Computed values

With r2SCAN ΔSCF on r2SCAN+rVV10 geometries, we obtain for a C atom (in C5HF6O2, which has no bond to the surface; bonded to O and 2 C; one of 2 alike) of reacted hexafluoroacetylacetone (enol) (split into C5HF6O2 (with no bond to the surface) and H (on N)) on a-Si₃N₄ surface at coverages of 4.3 nm⁻² for NH₂ and 4.3 nm⁻² for NH (areal coverage of 0.86 per square nanometer) (remark: not checked against measurements; one small patch, and a learned potential made the glass; the surface is metastable, as it has a lower form; other products may be lower) an initial-state part of the C 1s shift (relative to C bonded to O and 2 C in gaseous Hhfac, 1.23, 1.43 and 1.54 Å from its heavy neighbours) of -2.13 eV.

Calculations on the gas-phase dissociative electron attachment e⁻ + RhMe(CO)3 → RhMe(CO)2⁻ + CO with CCSD(T)//ωB97X-D3(BJ) (remark: not checked against measurements) yield a thermodynamic threshold (T = 0 K) of 0.06 eV.

With ωB97M-V//ωB97X-D3(BJ), we obtain for the gas-phase dissociative electron attachment e⁻ + SiH(NsBu2) → SiH⁻ + NsBu2 (remark: not checked against measurements) a thermodynamic threshold (T = 0 K) of 2.88 eV.

Calculations on the gas-phase dissociation CoCl2(tmeda)⁻ → CoCl(tmeda) + Cl⁻ (tmeda: tetramethylethylenediamine) with ωB97M-V//ωB97X-D3(BJ) (remark: not checked against measurements) yield a reaction energy for dissociation at 0 K of 1.31 eV.

With binary-encounter-Bethe (BEB) theory on Hartree-Fock orbitals with an ωB97M-V threshold, we obtain for gaseous HfCp(NH2)2 (name: diamido(cyclopentadienyl)hafnium) (remark: not checked against measurements; Hartree-Fock's electronic state may differ from DFT's) an electron-impact ionisation rate coefficient for Maxwellian electrons at kT = 2 eV of 2e-15 m³/s, an electron-impact ionisation rate coefficient for Maxwellian electrons at kT = 3 eV of 9.2e-15 m³/s, an electron-impact ionisation rate coefficient for Maxwellian electrons at kT = 5 eV of 4.1e-14 m³/s and an electron-impact ionisation rate coefficient for Maxwellian electrons at kT = 10 eV of 1.7e-13 m³/s.

Calculations on the reaction Si-O + NH3 → Si-NH2 + H-O of one molecule with one Si-O bond in SiOCN glass (H atomic fraction 11%, model stoichiometry Si₄₀O₄₀N₁₈C₁₀H₁₄) (at a single typical bond 1.63 Å long, where the attacked Si has 1 Si–O, 2 Si–N and 1 Si–C bonds and the leaving O has 2 O–Si bonds 114° apart) with r2SCAN+rVV10 (remark: this method missed its lab check on reaction energies; the glass is a bond-switching model) yield a Gibbs free energy of reaction at 25 °C with each gas at 1 bar of 2.28 eV, a Gibbs free energy of reaction at 400 °C with each gas at 1 bar of 2.90 eV and a Gibbs free energy of reaction at 900 °C with each gas at 1 bar of 3.69 eV.

Calculations on substitutional Rh on the Au site at the (111) intrinsic stacking fault in Au (Fm3̄m) with RPBE on r2SCAN geometries (remark: not checked against measurements) yield an E_seg at the site nearest the fault plane, negative for binding of 0.082 eV and a minimum segregation energy among sites near the fault, negative if attractive of 0.007 eV.

Calculations on one H atom captured in an O vacancy in a-InGaZnO_x (In:Ga:Zn = 3:1:2) (site-averaged) with DD-PBE0 (remark: a learned potential made the glass; not checked against measurements; leaves out sites that trap nothing, so probably too deep for the whole film; some of its traps are shallow in r2SCAN, and may ionise in a larger cell) yield an E_CBM - E(+1/-1) of -0.64 eV and a position of the +1/-1 charge-state transition below the conduction band bottom, once each charge state has taken any downhill hop of -0.83 eV.

Calculations on the formation of the Mo(CO)₂⁺/Cl⁻ ion pair in electron collisions with free MoCl(CO)₂ molecules with CCSD(T)//ωB97X-D3(BJ) (remark: not checked against measurements; a ground state's spin is unsure) yield a thermodynamic threshold (T = 0 K) of 7.58 eV.

Calculations on the gas-phase dissociative ionization e⁻ + BH2(NHtBu) → BH2 + NHtBu⁺ (rearranged) + 2 e⁻ with PBE0-D3(BJ)//ωB97X-D3(BJ) (remark: not checked against measurements) yield a thermodynamic threshold (T = 0 K) of 10.67 eV.

With RPBE//rev-vdW-DF2, we obtain for the reaction O2* → 2 O* on Al-terminated RuAl(100) precovered with 16.7 O per nm² (A = 1.07 nm²) (remark: the layer has a lower arrangement that the search missed; the barrier may be too high, as the path starts above the reactants' lowest state; the surface itself rearranges; counts from the reactant's rearranged layer; the top may be too high, as its layer is in a higher form than the reactant's; any barrier to entering the layer is left out; no saddle was found on the path) an energy of the highest point on the proposed path relative to the gas-phase reactant of -1.14 eV.

Calculations on gaseous [NbF5]2 (name: niobium pentafluoride dimer) with ωB97M-V without VV10//ωB97X-D3(BJ) (remark: not checked against measurements) yield a mean static electronic polarizability volume α′ of 12.0 Å³.